Task: estimate the HSE result for the C-La pair (C$_{\mathrm{O}}$–La$_{\mathrm{Hf}}$) in monoclinic HfO$_2$ (O sublattice position coordinated by 3 Hf atoms, mean separation 2.08 Å, total spin magnetization 1 μB (charge state +2), 2 μB (charge state +1), metastable state of the +2 defect) (remark: it has rearranged away from the named sites; one charge is never the lowest (negative U); such values missed their lab check).
Answer: FWHM at 0 K of the luminescence from electron capture by a centre of charge +2 0.59 eV

Q: What does DD-r2SCAN give for interstitial O next to interstitial O in InGaZnO4 in P2/m (with its cations ordered, net spin 1 μB at charge -1 and 0 μB at charge -2) (remark: one charge is never the lowest (negative U); the pair isn't bound at some charges; such values missed their lab check)?
A: The spectral width of the emission at T = 0 K (h⁺ capture, initial q = -2) is 0.48 eV.

Q: What does HISS give for a Sb atom occupying an Y lattice site (Sb$_{\mathrm{Y}}$) in bixbyite Y$_2$O$_3$ (6-coordinate Y site, mean Y–O bond length 2.28 Å, spin-only moments 1 μB (charge -3) and 0 μB (charge -4)) (remark: it has rearranged away from the named sites; one charge is never the lowest (negative U); the same atoms are lower as another defect; the host also self-traps holes; such values missed their lab check)?
A: The spectral width of the emission at T = 0 K (h⁺ capture, initial q = -4) is 0.47 eV.

Q: What does DD-r2SCAN give for a Pd atom occupying a Ga lattice site (Pd$_{\mathrm{Ga}}$) in CuAu-I ordered InGaAs$_2$ in #115 (total magnetic moment 1 μB for q = 0 and 0 μB for q = -1) (remark: such values missed their lab check)?
A: The spectral width of the emission at T = 0 K (h⁺ capture, initial q = -1) is 0.09 eV.

Q: What does HISS give for a Sn atom occupying a Hf lattice site (Sn$_{\mathrm{Hf}}$) in zircon-type HfSiO$_4$ (total magnetic moment 1 μB for q = -1 and 0 μB for q = -2) (remark: one charge is never the lowest (negative U); such values missed their lab check)?
A: The FWHM at 0 K of the luminescence from electron capture by a centre of charge -1 is 0.66 eV and the spectral width of the emission at T = 0 K (h⁺ capture, initial q = -2) is 0.64 eV.

Q: What does HSE give for Sc on Si's site next to interstitial C in 4H-SiC in P63mc (on the quasi-cubic site of Si, net spin 1 μB at charge 0 and 0 μB at charge -1, in a metastable form at charge -1) (remark: such values missed their lab check)?
A: The spectral width of the emission at T = 0 K (h⁺ capture, initial q = -1) is 0.46 eV.

Task: estimate the HISS result for the F-vacancy pair (F$_{\mathrm{O}}$–V$_{\mathrm{Ga}}$) in monoclinic Ga$_2$O$_3$ (mean bond lengths 1.84 Å to the 4 O neighbours of the Ga site and 1.91 Å to the 3 Ga neighbours of the O site, net magnetization 3 μB at charge +1 and 2 μB at charge 0, metastable configuration of charge +1) (remark: such values missed their lab check).
Answer: FWHM at 0 K of the luminescence from electron capture by a centre of charge +1 0.54 eV

Task: estimate the DD-r2SCAN result for Pd on Zr's site in monoclinic ZrO2 in P21/c (net spin 1 μB at charge -1 and 0 μB at charge -2, in a metastable form at charge -2) (remark: a lower electronic state was found; the host also self-traps holes; such values missed their lab check).
Answer: spectral width of the emission at T = 0 K (h⁺ capture, initial q = -2) 0.53 eV

Q: What does HISS give for the O-vacancy pair (O$_{\mathrm{N}}$–V$_{\mathrm{N}}$) in β-Si$_3$N$_4$ (first N site 3-coordinate by Si, mean 1.73 Å, second N site 3-coordinate by Si, mean 1.74 Å, spin-only moments 0 μB (charge 0) and 1 μB (charge -1), charge 0 in a higher-lying local minimum) (remark: such values missed their lab check)?
A: The FWHM at 0 K of the luminescence from electron capture by a centre of charge 0 is 0.60 eV and the spectral width of the emission at T = 0 K (h⁺ capture, initial q = -1) is 0.52 eV.

Task: estimate the r²SCAN result for a substitutional Y impurity (Y$_{\mathrm{C}}$) in diamond (C) (total magnetic moment 0 μB for q = +1 and 1 μB for q = 0) (remark: the spin is unsure; may be a broken-symmetry spin state; such values missed their lab check).
Answer: FWHM at 0 K of the luminescence from electron capture by a centre of charge +1 0.17 eV and spectral width of the emission at T = 0 K (h⁺ capture, initial q = 0) 0.16 eV

Q: What does HSE give for an As atom occupying an O lattice site (As$_{\mathrm{O}}$) in zincite (ZnO) (total magnetic moment 1 μB for q = +4 and 0 μB for q = +3) (remark: it has rearranged away from the named sites; one charge is never the lowest (negative U); the same atoms are lower as another defect; an unsure charge correction; such values missed their lab check)?
A: The FWHM at 0 K of the luminescence from electron capture by a centre of charge +4 is 0.42 eV.

Q: What does HSE give for a Te atom occupying an O lattice site (Te$_{\mathrm{O}}$) in alpha-Al$_2$O$_3$ (total magnetic moment 0 μB for q = +6 and 1 μB for q = +5) (remark: it has rearranged away from the named sites; the same atoms are lower as another defect; an unsure charge correction; such values missed their lab check)?
A: The FWHM at 0 K of the luminescence from electron capture by a centre of charge +6 is 0.71 eV.

Task: estimate the HSE result for the Ge-vacancy pair (Ge$_{\mathrm{Al}}$–V$_{\mathrm{N}}$) in wurtzite AlN (total spin moment of 1 μB in the -1 charge state and 0 μB in the -2 charge state, with a metastable structure in the -1 charge state) (remark: one charge is never the lowest (negative U); such values missed their lab check).
Answer: spectral width of the emission at T = 0 K (h⁺ capture, initial q = -2) 0.47 eV

Q: What does r²SCAN give for a H interstitial defect (H$_{\mathrm{i}}$) in cubic BAs (total magnetic moment 0 μB for q = +1 and 1 μB for q = 0) (remark: such values missed their lab check)?
A: The FWHM at 0 K of the luminescence from electron capture by a centre of charge +1 is 0.20 eV.

Q: What does DD-r2SCAN give for a Sn atom occupying a La lattice site (Sn$_{\mathrm{La}}$) in hexagonal La$_2$O$_3$ in #164 (total magnetic moment 1 μB for q = 0 and 0 μB for q = -1) (remark: one charge is never the lowest (negative U); the host also self-traps holes; such values missed their lab check)?
A: The spectral width of the emission at T = 0 K (h⁺ capture, initial q = -1) is 0.51 eV.

Q: What does HISS give for the Pt-C pair (Pt$_{\mathrm{Si}}$–C$_{\mathrm{i}}$) in c-Si (total spin moment of 1 μB in the +1 charge state and 0 μB in the 0 charge state, with a metastable structure in the 0 charge state) (remark: the same atoms are lower as another defect; a lower electronic state was found; such values missed their lab check)?
A: The FWHM at 0 K of the luminescence from electron capture by a centre of charge +1 is 0.13 eV and the spectral width of the emission at T = 0 K (h⁺ capture, initial q = 0) is 0.14 eV.